Relaxed structures from a DFT study of the reaction O-H* + Ta(NtBu)(NEt2)3 → O-Ta(NtBu)(NEt2)2* + HNEt2 (first ligand exchange) on hydroxylated monoclinic ZrO2(-111), with 4.5 bridging OH per nm²

They can include metastable forms and reference structures, such as a clean host or a free molecule. Learned potentials proposed many of the starting structures, and made any amorphous part.

A slab (C16H51N4O78TaZr36), relaxed in r2SCAN+rVV10 with the first 45 atoms held:
186
Lattice="11.9703 0 0 -4.9808 11.1149 0 0 0 30" pbc="T T F"
H 0.136 2.003 6.001
H 6.455 5.707 6.001
H 0.808 9.414 6
H 7.439 2.711 6.131
H 1.79 6.416 6.131
H -3.862 10.115 6.135
O -0.314 2.757 6.399
O 6.005 6.461 6.4
O 0.357 10.167 6.4
O 7.946 3.331 6.665
O 2.297 7.037 6.664
O -3.355 10.739 6.665
O 10.665 0.424 7.316
O 5.014 4.129 7.315
O -0.636 7.834 7.316
O 4.149 0.677 7.63
O 8.146 0.699 7.563
Zr 9.684 2.355 7.648
O -1.501 4.382 7.631
O 2.496 4.404 7.561
Zr 4.033 6.059 7.648
O -3.155 8.109 7.562
O 4.819 8.087 7.63
Zr -1.617 9.764 7.648
Zr 3.741 2.632 8.046
Zr -1.91 6.337 8.046
Zr 4.411 10.042 8.046
Zr 6.226 0.108 8.101
Zr 0.575 3.813 8.1
Zr 6.894 7.518 8.101
O 1.751 2.014 8.175
O 8.07 5.719 8.178
O 2.42 9.424 8.178
Zr 0.501 0.4 8.405
Zr 6.821 4.106 8.405
Zr 1.17 7.811 8.405
O 5.89 2.14 8.743
O 0.24 5.845 8.743
O 6.559 9.55 8.743
O -0.659 2.231 9.026
O 5.661 5.936 9.027
O 0.01 9.641 9.027
O 8.57 3.07 9.241
O 2.919 6.775 9.241
O -2.731 10.48 9.241
O 3.789 3.008 9.991
O -1.842 6.707 9.982
O 4.472 10.424 9.989
O 6.68 0.205 10.316
O 1.037 3.891 10.328
O 7.349 7.608 10.309
O 0.255 0.319 10.548
O 6.552 4.015 10.539
O 0.904 7.719 10.547
Zr 5.558 2.04 10.848
Zr 6.214 9.445 10.834
Zr -0.082 5.728 10.855
O 4.244 0.467 11.02
O -1.402 4.166 11.02
O 4.913 7.88 11.02
Zr -0.282 2.333 11.181
Zr 6.026 6.041 11.164
Zr 0.405 9.741 11.162
Zr 8.619 3.551 11.254
Zr 2.958 7.278 11.28
Zr -2.659 10.975 11.275
O 9.742 1.727 11.415
O 4.083 5.434 11.42
O -1.565 9.134 11.437
Zr -2.868 7.547 11.539
Zr 8.419 0.153 11.59
Zr 2.773 3.867 11.598
O 1.785 1.858 11.924
O 8.085 5.568 11.862
O 2.457 9.298 11.859
O 7.303 2.001 12.109
O 1.642 5.702 12.117
O -4.004 9.404 12.097
O 4.536 2.9 12.447
O -1.117 6.585 12.447
O 5.251 10.325 12.451
O -0.233 2.811 13.209
O 6.084 6.534 13.187
O 0.425 10.224 13.157
O 8.993 3.666 13.396
O 3.315 7.356 13.408
O -2.324 11.036 13.499
O -3.211 7.437 13.613
O 8.114 0.068 13.677
O 2.429 3.776 13.701
Zr 7.823 5.483 14.011
Zr 1.534 1.771 14.068
Zr 2.148 9.244 14.099
Zr -3.588 9.433 14.183
Zr 7.799 2.099 14.319
O 6.584 3.896 14.261
Zr 2.078 5.815 14.332
O 0.873 7.584 14.258
O 0.305 0.153 14.439
Zr 4.575 3.306 14.389
Zr -1.103 6.997 14.398
Zr 5.269 10.676 14.4
O 5.848 1.544 14.806
O 9.842 1.527 14.812
Zr -1.346 3.567 14.789
O 4.161 5.25 14.819
Zr 4.949 7.257 14.772
O 6.509 8.871 14.825
Zr -0.464 11.047 14.834
O 0.14 5.223 14.872
O 3.323 1.795 15.119
O -2.358 5.495 15.119
O -1.764 8.907 15.093
O 4.028 9.18 15.12
O 1.143 10.018 15.611
O 0.369 2.619 15.768
O 6.701 6.275 15.758
O 8.65 3.158 16.041
O 2.965 6.881 16.048
H 0.871 3.219 16.33
H 7.219 6.901 16.277
H 8.188 3.919 16.412
H 2.53 7.659 16.417
H -1.556 9.825 16.661
H 5.264 2.855 16.866
H -3.96 10.572 16.942
O -1.196 10.712 16.855
H 2.685 3.05 17.006
H 0.48 8.057 17.186
H 5.197 4.584 17.349
H 0.949 10.28 17.269
H 1.582 1.007 17.497
H 11.135 0.979 17.525
H 6.839 1.146 17.705
C 5.251 3.555 17.711
H 2.744 4.679 17.733
H -3.086 8.059 17.711
H 7.214 8.647 17.688
C 1.099 0.094 17.844
H 3.04 10.961 17.826
C 2.759 3.606 17.944
H 6.202 3.414 18.232
C 7.156 0.305 18.325
C 11.656 0.427 18.312
C 0.491 8.05 18.279
C 8.02 8.301 18.341
N 1.063 10.436 18.294
H 2.473 8.876 18.441
H 6.093 10.647 18.547
C 4.072 3.202 18.628
H 1.908 3.343 18.578
H 0.775 7.055 18.624
H -0.537 8.231 18.615
H 7.686 7.382 18.83
C 1.458 9.105 18.797
N -3.026 10.584 18.843
Ta 3.917 0.021 18.921
N 4.086 1.784 18.867
H -0.284 1.053 19.208
C -3.583 9.358 19.39
H 8.369 1.496 19.619
C 7.54 0.791 19.704
H 4.213 5.037 19.774
H 1.489 9.116 19.888
C 4.212 3.959 19.953
H 7.493 9.569 19.998
H -2.858 8.919 20.076
H 6.7 1.297 20.182
H 2.885 11.086 20.347
H 5.148 3.691 20.448
H 3.383 3.715 20.62
H -0.891 8.658 20.611
N -0.682 10.72 20.861
H 4.613 1.581 21.386
C -0.722 9.374 21.422
C 4.486 0.629 21.896
H 0.254 9.1 21.85
H -2.768 9.514 22.143
H 6.591 0.245 22.288
H 3.568 0.721 22.495
C -1.795 9.166 22.492
H -1.873 8.106 22.743
C 5.662 0.394 22.84
H -1.556 9.706 23.408
H 5.788 1.266 23.485
H 0.533 10.645 23.489

A slab (C16H51N4O78TaZr36), relaxed in r2SCAN+rVV10 with the first 45 atoms held:
186
Lattice="11.9703 0 0 -4.9808 11.1149 0 0 0 30" pbc="T T F"
H 0.136 2.003 6.001
H 6.455 5.707 6.001
H 0.808 9.414 6
H 7.439 2.711 6.131
H 1.79 6.416 6.131
H -3.862 10.115 6.135
O -0.314 2.757 6.399
O 6.005 6.461 6.4
O 0.357 10.167 6.4
O 7.946 3.331 6.665
O 2.297 7.037 6.664
O -3.355 10.739 6.665
O 10.665 0.424 7.316
O 5.014 4.129 7.315
O -0.636 7.834 7.316
O 4.149 0.677 7.63
O 8.146 0.699 7.563
Zr 9.684 2.355 7.648
O -1.501 4.382 7.631
O 2.496 4.404 7.561
Zr 4.033 6.059 7.648
O -3.155 8.109 7.562
O 4.819 8.087 7.63
Zr -1.617 9.764 7.648
Zr 3.741 2.632 8.046
Zr -1.91 6.337 8.046
Zr 4.411 10.042 8.046
Zr 6.226 0.108 8.101
Zr 0.575 3.813 8.1
Zr 6.894 7.518 8.101
O 1.751 2.014 8.175
O 8.07 5.719 8.178
O 2.42 9.424 8.178
Zr 0.501 0.4 8.405
Zr 6.821 4.106 8.405
Zr 1.17 7.811 8.405
O 5.89 2.14 8.743
O 0.24 5.845 8.743
O 6.559 9.55 8.743
O -0.659 2.231 9.026
O 5.661 5.936 9.027
O 0.01 9.641 9.027
O 8.57 3.07 9.241
O 2.919 6.775 9.241
O -2.731 10.48 9.241
O 3.791 3.01 9.991
O -1.842 6.712 9.981
O 4.472 10.426 9.989
O 6.681 0.205 10.316
O 1.036 3.889 10.326
O 7.349 7.609 10.308
O 0.255 0.319 10.548
O 6.552 4.015 10.539
O 0.903 7.72 10.547
Zr 5.558 2.039 10.848
Zr 6.215 9.446 10.835
Zr -0.084 5.728 10.854
O 4.244 0.467 11.016
O -1.404 4.166 11.014
O 4.912 7.879 11.017
Zr -0.283 2.333 11.18
Zr 6.026 6.043 11.161
Zr 0.407 9.742 11.161
Zr 8.618 3.552 11.253
Zr 2.958 7.278 11.279
Zr -2.658 10.975 11.276
O 9.741 1.727 11.416
O 4.086 5.433 11.423
O -1.561 9.135 11.444
Zr -2.869 7.549 11.539
Zr 8.419 0.153 11.592
Zr 2.773 3.867 11.594
O 1.787 1.859 11.922
O 8.083 5.572 11.863
O 2.459 9.297 11.857
O 7.302 2 12.112
O 1.642 5.699 12.109
O -4.003 9.407 12.098
O 4.535 2.895 12.449
O -1.126 6.578 12.445
O 5.249 10.323 12.452
O -0.231 2.82 13.203
O 6.086 6.544 13.187
O 0.438 10.245 13.156
O 8.991 3.67 13.393
O 3.319 7.353 13.406
O -2.317 11.041 13.502
O -3.208 7.446 13.617
O 8.115 0.068 13.68
O 2.433 3.777 13.7
Zr 7.823 5.487 14.01
Zr 1.539 1.775 14.064
Zr 2.153 9.238 14.101
O 0.866 7.586 14.214
Zr -3.585 9.441 14.191
Zr 7.8 2.102 14.319
O 6.582 3.9 14.257
Zr 2.07 5.814 14.326
O 0.302 0.161 14.417
Zr 4.573 3.309 14.39
Zr -1.105 7.006 14.394
Zr 5.271 10.677 14.4
O 9.841 1.531 14.809
O 5.85 1.554 14.826
Zr -1.346 3.575 14.781
O 4.161 5.255 14.824
Zr 4.951 7.253 14.767
O 6.514 8.876 14.832
Zr -0.445 11.045 14.834
O 0.134 5.231 14.867
O 3.323 1.795 15.131
O -2.359 5.5 15.116
O -1.757 8.918 15.101
O 4.033 9.173 15.115
O 1.152 10 15.616
O 0.364 2.625 15.752
O 6.702 6.274 15.759
O 8.652 3.166 16.039
O 2.904 6.868 16.043
H 0.86 3.207 16.339
H 7.223 6.902 16.273
H 8.19 3.93 16.405
H 2.427 7.615 16.425
H -1.501 9.81 16.67
H -3.807 10.356 16.818
O -1.13 10.691 16.879
H 2.576 3.058 17.043
H 5.102 3.17 16.978
H 11.219 0.809 17.09
H 1.626 0.873 17.248
H 1.068 10.356 17.35
H 7.898 0.519 17.534
H 6.44 1.488 17.472
H 3.306 9.242 17.504
H 4.842 4.832 17.568
C -3.832 11.094 17.651
H 7.333 8.506 17.791
C 11.656 0.289 17.945
C 5.009 3.797 17.873
H 2.4 4.634 17.862
C 2.534 3.559 18.013
C 7.01 0.811 18.107
H 6.094 10.5 18.145
H -3.007 7.919 18.156
N 1.171 10.727 18.314
H 5.962 3.729 18.402
H 1.693 3.157 18.583
C 8.03 8.278 18.603
C 3.262 9.33 18.592
C 3.854 3.265 18.734
H -0.404 0.949 18.813
N -3.048 10.612 18.779
Ta 3.897 0.074 18.89
N 4.004 1.847 18.91
H 3.979 10.096 18.89
H 3.59 8.383 19.025
H 1.224 8.769 19
H 8.01 2.393 19.132
C 1.856 9.659 19.078
H 7.598 7.467 19.193
C 7.423 1.508 19.384
C -3.69 9.512 19.477
H 7.32 9.832 19.909
H 8.049 0.871 20.014
H 6.547 1.818 19.956
H 3.774 5.043 19.978
C 3.87 3.961 20.099
H 1.873 9.941 20.131
H -0.982 8.623 20.23
H -3.066 9.227 20.32
H 4.808 3.753 20.62
H 3.044 3.601 20.715
N -0.723 10.617 20.779
C -0.663 9.196 21.113
H 0.37 8.877 21.307
H 4.435 1.409 21.551
H 6.675 0.334 21.906
C 4.505 0.385 21.918
H -2.533 9.16 22.243
C -1.514 8.778 22.312
H -1.556 7.689 22.374
C 5.852 0.178 22.604
H 3.705 0.265 22.661
H 0.97 10.292 23.028
H -1.085 9.145 23.246
H 5.965 0.892 23.423

A slab (C16H51N4O78TaZr36), relaxed in r2SCAN+rVV10 with the first 45 atoms held:
186
Lattice="11.9703 0 0 -4.9808 11.1149 0 0 0 30" pbc="T T F"
H 0.136 2.003 6.001
H 6.455 5.707 6.001
H 0.808 9.414 6
H 7.439 2.711 6.131
H 1.79 6.416 6.131
H -3.862 10.115 6.135
O -0.314 2.757 6.399
O 6.005 6.461 6.4
O 0.357 10.167 6.4
O 7.946 3.331 6.665
O 2.297 7.037 6.664
O -3.355 10.739 6.665
O 10.665 0.424 7.316
O 5.014 4.129 7.315
O -0.636 7.834 7.316
O 4.149 0.677 7.63
O 8.146 0.699 7.563
Zr 9.684 2.355 7.648
O -1.501 4.382 7.631
O 2.496 4.404 7.561
Zr 4.033 6.059 7.648
O -3.155 8.109 7.562
O 4.819 8.087 7.63
Zr -1.617 9.764 7.648
Zr 3.741 2.632 8.046
Zr -1.91 6.337 8.046
Zr 4.411 10.042 8.046
Zr 6.226 0.108 8.101
Zr 0.575 3.813 8.1
Zr 6.894 7.518 8.101
O 1.751 2.014 8.175
O 8.07 5.719 8.178
O 2.42 9.424 8.178
Zr 0.501 0.4 8.405
Zr 6.821 4.106 8.405
Zr 1.17 7.811 8.405
O 5.89 2.14 8.743
O 0.24 5.845 8.743
O 6.559 9.55 8.743
O -0.659 2.231 9.026
O 5.661 5.936 9.027
O 0.01 9.641 9.027
O 8.57 3.07 9.241
O 2.919 6.775 9.241
O -2.731 10.48 9.241
O 3.79 2.995 9.986
O -1.843 6.712 9.985
O 4.464 10.414 9.995
O 6.682 0.195 10.324
O 1.031 3.895 10.321
O 7.352 7.61 10.313
O 0.248 0.313 10.544
O 6.555 4.011 10.542
O 0.908 7.727 10.547
Zr 5.566 2.033 10.844
Zr 6.211 9.446 10.839
Zr -0.087 5.733 10.855
O 4.25 0.461 11.046
O -1.402 4.169 11.025
O 4.917 7.878 11.025
Zr -0.286 2.333 11.174
Zr 6.032 6.039 11.166
Zr 0.402 9.742 11.186
Zr 8.619 3.548 11.26
Zr 2.962 7.273 11.267
Zr -2.665 10.975 11.265
O 9.738 1.722 11.404
O 4.083 5.435 11.407
O -1.566 9.139 11.441
Zr 8.423 0.152 11.606
Zr 2.771 3.867 11.581
Zr -2.868 7.546 11.551
O 1.771 1.86 11.901
O 8.095 5.567 11.862
O 2.461 9.287 11.883
O 7.305 1.991 12.117
O 1.647 5.709 12.103
O -4.002 9.407 12.106
O 4.534 2.899 12.422
O -1.111 6.599 12.452
O 5.25 10.333 12.462
O -0.252 2.788 13.206
O 6.088 6.505 13.181
O 0.46 10.183 13.206
O 8.987 3.661 13.396
O 3.317 7.375 13.398
O -2.347 11.066 13.478
O -3.219 7.43 13.632
O 8.095 0.038 13.697
O 2.409 3.768 13.664
Zr 7.828 5.47 14.015
Zr 1.493 1.785 14.05
Zr 2.179 9.186 14.079
Zr -3.589 9.431 14.19
Zr 7.773 2.08 14.337
O 6.589 3.871 14.276
Zr 2.086 5.789 14.311
O 0.898 7.573 14.252
Zr 4.585 3.278 14.358
Zr -1.094 7.009 14.403
Zr 5.262 10.666 14.42
O 0.307 0.137 14.477
O 4.178 5.218 14.739
O 5.819 1.494 14.768
O 9.83 1.517 14.8
Zr -1.361 3.568 14.797
O 0.147 5.206 14.829
Zr 4.958 7.238 14.777
O 6.487 8.847 14.782
Zr -0.599 11.016 14.817
O -1.68 8.976 14.943
O 3.282 1.829 15.094
O -2.35 5.501 15.12
O 4.005 9.169 15.137
O 6.693 6.256 15.747
O 1.049 9.935 15.733
O 0.365 2.621 15.767
O 8.673 3.17 16.026
O 3.047 6.82 15.998
H 0.874 3.214 16.331
H 7.203 6.857 16.302
H 8.218 3.92 16.427
H 2.647 7.538 16.5
H 0.574 7.379 16.743
H 0.806 9.683 16.663
H 3.363 0.872 16.817
O -1.343 11.06 16.786
H -3.833 8.611 17.005
H 0.327 0.227 17.277
H 5.209 2.41 17.393
H -2.199 8.14 17.435
H 6.41 9.827 17.446
H 6.596 0.358 17.679
H 3.088 3.512 17.745
C 0.472 6.991 17.761
H 2.627 8.903 17.795
H 7.55 1.827 17.919
H 1.917 2.179 17.877
H 1.099 6.099 17.852
H -0.571 6.697 17.914
C -3.162 8.408 17.869
H 8.233 6.319 18.047
C 6.814 10.685 17.993
C 6.733 1.226 18.324
H 10.948 0.115 18.417
C 5.463 2.053 18.413
C 2.474 2.934 18.443
N 0.105 9.269 18.462
N -2.971 9.614 18.648
C 8.249 7.226 18.66
C 2.356 8.397 18.728
H 2.969 7.498 18.84
C 0.854 8.079 18.78
H 1.749 3.617 18.895
Ta -1.171 10.488 18.93
N 4.348 1.35 19.021
H 5.666 2.963 19
H 7.234 7.406 19.019
C -4.203 10.245 19.107
H 7.019 0.865 19.315
C 3.328 2.262 19.522
H -3.086 7.024 19.525
H 2.604 9.091 19.535
H 1.056 0.009 19.699
H 7.226 9.584 19.801
H 3.803 3.046 20.133
H 2.666 1.708 20.199
H -0.548 7.309 20.241
C 0.516 7.545 20.178
H 1.087 6.638 20.395
H 0.742 8.294 20.935
H -2.488 8.715 20.952
N -1.336 10.441 20.96
H 4.659 1.103 21.353
H 1.409 10.472 21.479
C -2.057 9.395 21.686
C 4.425 0.172 21.868
H -3.866 10.543 22.038
H -1.359 8.794 22.288
C 0.756 10.66 22.335
C -3.176 9.905 22.595
H 3.823 0.436 22.745
H 0.599 9.715 22.857
H 6.257 0.219 23.021
H -3.742 9.06 22.995
H -2.801 10.475 23.445

A slab (C16H51N4O78TaZr36), relaxed in r2SCAN+rVV10 with the first 45 atoms held:
186
Lattice="11.9703 0 0 -4.9808 11.1149 0 0 0 30" pbc="T T F"
H 0.136 2.003 6.001
H 6.455 5.707 6.001
H 0.808 9.414 6
H 7.439 2.71 6.131
H 1.79 6.416 6.131
H -3.862 10.115 6.135
O -0.314 2.757 6.399
O 6.005 6.461 6.4
O 0.357 10.167 6.4
O 7.946 3.331 6.665
O 2.297 7.037 6.664
O -3.355 10.739 6.665
O 10.665 0.424 7.316
O 5.014 4.129 7.315
O -0.636 7.834 7.316
O 4.15 0.677 7.63
O 8.146 0.699 7.563
Zr 9.684 2.355 7.648
O -1.501 4.382 7.631
O 2.496 4.404 7.561
Zr 4.033 6.059 7.648
O -3.154 8.109 7.562
O 4.819 8.087 7.63
Zr -1.617 9.764 7.648
Zr 3.741 2.632 8.046
Zr -1.91 6.337 8.046
Zr 4.411 10.042 8.046
Zr 6.226 0.108 8.101
Zr 0.575 3.813 8.1
Zr 6.894 7.518 8.101
O 1.75 2.014 8.175
O 8.07 5.719 8.178
O 2.42 9.424 8.178
Zr 0.501 0.4 8.405
Zr 6.821 4.106 8.405
Zr 1.17 7.811 8.405
O 5.89 2.14 8.743
O 0.24 5.845 8.743
O 6.559 9.55 8.743
O -0.659 2.231 9.026
O 5.661 5.936 9.027
O 0.01 9.641 9.027
O 8.57 3.07 9.241
O 2.919 6.775 9.241
O -2.731 10.48 9.24
O 3.798 3.011 9.988
O -1.854 6.722 9.988
O 4.468 10.424 9.989
O 6.687 0.197 10.32
O 1.033 3.898 10.314
O 7.355 7.607 10.319
O 0.243 0.315 10.545
O 6.562 4.02 10.545
O 0.909 7.726 10.547
Zr 5.563 2.03 10.845
Zr -0.094 5.737 10.847
Zr 6.232 9.441 10.846
O 4.247 0.464 11.012
O -1.406 4.169 11.008
O 4.915 7.874 11.009
Zr -0.282 2.339 11.167
Zr 6.035 6.047 11.168
Zr 0.388 9.751 11.175
Zr 8.619 3.559 11.26
Zr 2.967 7.263 11.261
Zr -2.679 10.967 11.264
O 9.742 1.728 11.418
O 4.092 5.429 11.417
O -1.556 9.137 11.427
Zr 8.428 0.159 11.587
Zr 2.774 3.862 11.58
Zr -2.874 7.569 11.589
O 1.781 1.873 11.883
O 8.092 5.585 11.885
O 2.446 9.287 11.882
O 7.302 1.996 12.115
O 1.65 5.693 12.101
O -3.996 9.407 12.113
O 4.543 2.885 12.441
O -1.122 6.579 12.447
O 5.213 10.291 12.443
O -0.215 2.843 13.187
O 6.091 6.543 13.199
O 0.444 10.258 13.205
O 8.986 3.667 13.388
O 3.347 7.352 13.384
O -2.297 11.082 13.404
O 8.097 0.047 13.689
O 2.45 3.753 13.686
O -3.205 7.464 13.698
Zr 1.531 1.782 14.023
Zr 7.844 5.488 14.022
Zr 2.203 9.184 14.023
O 0.267 0.185 14.247
O 0.925 7.582 14.196
Zr 7.766 2.084 14.319
O 6.59 3.888 14.28
Zr 2.1 5.789 14.307
Zr -3.536 9.501 14.328
Zr 4.598 3.264 14.38
Zr -1.055 6.975 14.393
Zr 5.272 10.673 14.384
O 9.843 1.529 14.752
Zr -1.349 3.546 14.768
O 4.181 5.222 14.82
Zr 4.963 7.237 14.787
O -1.467 8.941 14.809
Zr -0.667 10.957 14.796
O 5.836 1.502 14.856
O 0.189 5.192 14.851
O 6.52 8.906 14.884
O 3.323 1.769 15.131
O -2.332 5.462 15.109
O 4.001 9.156 15.084
O 1.092 9.952 15.73
O 0.387 2.567 15.771
O 6.716 6.277 15.774
O 8.684 3.133 16.028
O 2.942 6.861 16.002
O -2.701 10.549 16.043
H 7.218 6.952 16.244
H 0.897 3.217 16.267
H 1.81 0.193 16.41
H 8.229 3.887 16.422
H 2.499 7.598 16.443
H 1.517 10.364 16.495
H 0.09 7.537 16.759
H 9.242 0.061 16.929
H -1.198 6.351 17.188
H 5.846 10.372 17.153
H 4.956 8.357 17.31
C -0.6 7.198 17.54
H 4.461 0.653 17.641
H 6.045 2.197 17.568
H -0.434 10.003 17.604
C 5.116 11.058 17.6
H 10.572 0.92 17.707
H 1.726 5.7 17.678
H -1.273 8.028 17.766
H 7.702 1.741 17.937
H 0.361 4.703 18.245
H 3.998 7.278 18.312
C -0.38 10.867 18.265
C 6.766 2.082 18.381
C 4.659 8.144 18.352
C 1.029 5.532 18.501
H 6.379 6.911 18.725
H -2.481 10.762 18.74
H 6.94 3.068 18.82
C 0.212 6.799 18.783
N 3.89 9.266 18.872
C 4.623 10.527 18.944
N 0.946 10.898 18.878
N 1.086 7.887 19.129
H 6.65 8.604 19.135
C 5.91 7.8 19.152
C -1.525 10.775 19.267
H 8.94 0.176 19.373
C 6.263 1.1 19.428
H 1.602 5.255 19.388
Ta 2.011 9.339 19.575
H 5.469 10.449 19.642
H -1.476 5.747 19.659
H -1.435 9.848 19.838
C -0.759 6.523 19.939
H 3.45 0.496 19.969
H 5.393 1.516 19.953
H 7.029 0.983 20.207
H -1.31 7.429 20.199
H 5.659 7.585 20.192
H -0.213 6.183 20.821
H 3.397 11.032 21.52
N 2.079 9.394 21.566
H 4.809 9.03 21.835
H 0.881 7.76 22.027
H -0.6 9.746 22.141
C 3.072 10.247 22.215
C 1.236 8.67 22.511
C 4.307 9.489 22.688
C 0.042 9.491 22.987
H 2.61 10.782 23.056
H 5.009 10.161 23.187
H 1.833 8.355 23.376
H 4.042 8.697 23.39
H 0.36 10.422 23.459
H -0.551 8.931 23.714

A slab (C12H40N3O78TaZr36), relaxed in r2SCAN+rVV10 with the first 45 atoms held:
170
Lattice="11.9703 0 0 -4.9808 11.1149 0 0 0 30" pbc="T T F"
H 0.136 2.003 6.001
H 6.455 5.707 6.001
H 0.808 9.414 6
H 7.439 2.711 6.131
H 1.79 6.416 6.131
H -3.862 10.115 6.135
O -0.314 2.757 6.399
O 6.005 6.461 6.4
O 0.357 10.167 6.4
O 7.946 3.331 6.665
O 2.297 7.037 6.664
O -3.355 10.739 6.665
O 10.665 0.424 7.316
O 5.014 4.129 7.315
O -0.636 7.834 7.316
O 4.149 0.677 7.63
O 8.146 0.699 7.563
Zr 9.684 2.355 7.648
O -1.501 4.382 7.631
O 2.496 4.404 7.561
Zr 4.033 6.059 7.648
O -3.155 8.109 7.562
O 4.819 8.087 7.63
Zr -1.617 9.764 7.648
Zr 3.741 2.632 8.046
Zr -1.91 6.337 8.046
Zr 4.411 10.042 8.046
Zr 6.226 0.108 8.101
Zr 0.575 3.813 8.1
Zr 6.894 7.518 8.101
O 1.751 2.014 8.175
O 8.07 5.719 8.178
O 2.42 9.424 8.178
Zr 0.501 0.4 8.405
Zr 6.821 4.106 8.405
Zr 1.17 7.811 8.405
O 5.89 2.14 8.743
O 0.24 5.845 8.743
O 6.559 9.55 8.743
O -0.659 2.231 9.026
O 5.661 5.936 9.027
O 0.01 9.641 9.027
O 8.57 3.07 9.241
O 2.919 6.775 9.241
O -2.731 10.48 9.241
O 3.791 3.012 9.974
O -1.868 6.684 9.994
O 4.474 10.415 9.996
O 6.684 0.18 10.31
O 1.015 3.903 10.314
O 7.358 7.592 10.334
O 0.241 0.312 10.548
O 6.57 4.024 10.54
O 0.913 7.726 10.541
Zr 5.557 2.028 10.835
Zr -0.094 5.735 10.841
Zr 6.232 9.444 10.864
O 4.251 0.466 11.039
O 4.926 7.878 11.035
O -1.401 4.162 11.097
Zr -0.276 2.335 11.197
Zr 6.041 6.034 11.177
Zr 0.389 9.741 11.164
Zr -2.681 10.962 11.248
Zr 8.621 3.532 11.285
Zr 2.974 7.269 11.253
O 9.743 1.72 11.428
O 4.085 5.45 11.391
O -1.576 9.129 11.384
Zr 8.436 0.148 11.581
Zr 2.774 3.88 11.558
Zr -2.877 7.561 11.596
O 1.792 1.879 11.855
O 8.102 5.532 11.935
O 2.466 9.287 11.886
O 7.296 1.985 12.066
O 1.648 5.712 12.099
O -3.996 9.406 12.124
O 4.553 2.974 12.387
O -1.094 6.628 12.428
O 5.244 10.315 12.476
O -0.243 2.71 13.244
O 6.073 6.481 13.213
O 0.422 10.12 13.179
O 3.323 7.354 13.395
O -2.32 11.065 13.385
O 8.941 3.573 13.566
O 2.445 3.75 13.649
O 8.147 0.059 13.686
O -3.229 7.44 13.688
Zr 1.535 1.766 14.003
Zr 2.173 9.183 14.021
Zr 7.819 5.443 14.07
O 0.272 0.159 14.346
Zr 7.631 2.009 14.322
Zr 4.543 3.245 14.343
Zr 2.132 5.793 14.306
Zr -3.531 9.483 14.318
O 5.655 1.412 14.42
Zr -1.067 6.966 14.366
O 0.943 7.586 14.357
Zr 5.284 10.659 14.448
O 6.562 3.842 14.454
O 0.175 5.186 14.742
O 4.162 5.226 14.784
Zr 4.955 7.23 14.795
O -1.475 8.905 14.769
O 6.499 8.894 14.831
Zr -0.695 10.952 14.761
Zr -1.241 3.626 14.907
O 9.8 1.554 15.12
O -2.349 5.476 15.113
O 3.99 9.156 15.093
O 3.297 1.78 15.157
O 0.583 2.612 15.705
O 1.109 10.113 15.736
O 6.693 6.286 15.776
O 2.99 6.824 16.046
O -2.578 10.536 16.027
H 1.624 10.845 16.117
O 7.538 1.609 16.325
H 7.202 6.878 16.338
H 1.981 0.206 16.395
H 2.513 7.577 16.417
H 1.046 2.997 16.451
H 5.729 8.529 16.942
H -1.156 6.175 17.031
N 10.155 3.354 17.07
H 0.148 0.841 17.225
Ta 9.215 1.655 17.174
H 0.289 5.163 17.235
H 7.179 10.204 17.272
N 5.293 11.087 17.57
C -0.629 5.506 17.713
H 3.609 9.858 17.653
H 5.768 0.864 17.801
H 8.556 5.356 17.823
C 6.747 11.085 17.761
C 5.311 8.585 17.948
C -1.535 4.343 18.145
H 4.617 7.758 18.102
C 4.591 9.916 18.131
H 6.767 3.063 18.253
H -0.354 6.087 18.595
H 6.143 8.462 18.644
C 9.126 4.948 18.661
C 5.707 1.295 18.799
N 8.207 1.688 18.93
H 4.752 1.824 18.88
H 0.17 3.255 18.929
C 6.857 2.277 19.007
C 0.23 0.003 19.21
H 8.52 4.191 19.154
H 4.409 10.068 19.202
H -3.663 11.027 19.239
C -0.792 3.636 19.285
H 9.327 5.752 19.376
H 5.709 0.484 19.524
H -0.045 0.936 19.701
H 10.597 2.798 19.663
H 6.805 10.292 19.793
H 6.751 2.774 19.982
H 9.718 0.882 20.106
H -0.601 4.321 20.116
C 8.727 1.322 20.242
H 2.661 10.566 20.499
H 8.876 2.233 20.845
C 7.87 0.358 21.061
H 6.928 0.814 21.369
H 8.41 0.077 21.968
